First-principles data

compound & case & method & remark & CBM depth below vacuum [eV] \\
\hline
HfSSe & two-dimensional structure, +1% in-plane biaxial strain & HSE06@PBE & doubtful & 4.53 \\